{"formula": "kochkarite (PbBi4Te7)", "xc": "PBE+D3(BJ)", "lattice parameter along the a axis [Å]": 4.416, "lattice parameter c [Å]": 23.87, "density [g/cm3]": 7.975, "mean nearest-neighbour distance [Å]": 3.121, "shortest center-to-vertex distance in the Pb coordination polyhedron [Å]": 3.211, "longest Pb bond length in the first coordination shell [Å]": 3.211, "experiment": "a = 4.423, c = 23.876 Å (trigonal, XRD), density 7.89 g/cm³ (kochkarite, calculated from X-ray cell)"}